First-principles data

Ni2Sc8N8H in C2/m was studied in r2SCAN meta-GGA, where its bulk modulus equals 201 GPa.
Mg2B2N in R-3m was studied in r2SCAN meta-GGA, where its bulk modulus equals 124 GPa.